Calculated properties

When cubic NaTl3Cl4 (space group Pm-3m) is calculated with r²SCAN, the magnetic moment per atom is 0.00 μB per atom.
We ran r2SCAN+U on tetragonal Li3NiF4 (space group I4/mmm) and found that its magnetic moment per atom is 0.00 μB per atom.
When orthorhombic Na2CaCdAs2 (space group Pmc2_1) is calculated with r²SCAN, the magnetic moment per atom is 0.00 μB per atom.
When monoclinic BiP3O9 (space group P2_1/c) is calculated with r²SCAN, the magnetic moment per atom is 0.00 μB per atom.
We ran GGA-PBEsol on cubic LiIrPtAl (space group F-43m) and found that its magnetic moment per atom is 0.00 μB per atom.
When orthorhombic GeBr2 (space group Pnma) is calculated with r²SCAN, the magnetic moment per atom is 0.00 μB per atom.
We ran r2SCAN+rVV10 on monoclinic SnAsBr (space group P2_1/m) and found that its magnetic moment per atom is 0.00 μB per atom.
We ran rev-vdW-DF2 on PbBrCl (space group Pnma) and found that its magnetic moment per atom is 0.00 μB per atom.
We ran r2SCAN+rVV10 on Pb3InSe3Cl (space group R3m) and found that its magnetic moment per atom is 0.00 μB per atom.
When orthorhombic LuYAl2O6 (space group Pmc2_1) is calculated with r²SCAN, the magnetic moment per atom is 0.00 μB per atom.
When NbSeS3 (space group P1) is calculated with r2SCAN+rVV10, the magnetic moment per atom is 0.00 μB per atom.
We ran r2SCAN+rVV10 on rhombohedral In2NbS2 (space group R3m) and found that its magnetic moment per atom is 0.00 μB per atom.
We ran r2SCAN+rVV10 on monoclinic NaGeNbO5 (space group Cc) and found that its magnetic moment per atom is 0.00 μB per atom.
When Li2Co5AlO8 (space group Immm) is calculated with r2SCAN+U, the magnetic moment per atom is 0.25 μB per atom.
When trigonal Ge2HI (space group P3m1) is calculated with r2SCAN+rVV10, the magnetic moment per atom is 0.00 μB per atom.
When tetragonal Li2CaSnS4 (space group I-42m) is calculated with r²SCAN, the magnetic moment per atom is 0.00 μB per atom.
We ran r²SCAN on hexagonal NH4Ga(HPO3)2 (space group P6_3) and found that its magnetic moment per atom is 0.00 μB per atom.
When orthorhombic In5Sb (space group Cmmm) is calculated with r2SCAN+rVV10, the magnetic moment per atom is 0.00 μB per atom.
When SrLaIn2As3 (space group P21/m) is calculated with r2SCAN+rVV10, the magnetic moment per atom is 0.00 μB per atom.
We ran r2SCAN+rVV10 on triclinic RbGaSi2Te6 (space group P1) and found that its magnetic moment per atom is 0.00 μB per atom.
When hexagonal TiWB4 (space group P6/mmm) is calculated with r²SCAN, the magnetic moment per atom is 0.00 μB per atom.
When LuH (space group R-3m) is calculated with GGA-PBEsol, the magnetic moment per atom is 0.00 μB per atom.
We ran r2SCAN+rVV10 on tetragonal LaGa4 (space group I4/mmm) and found that its magnetic moment per atom is 0.00 μB per atom.
When orthorhombic CuIn3Ir2S8 (space group Imm2) is calculated with r²SCAN, the magnetic moment per atom is 0.00 μB per atom.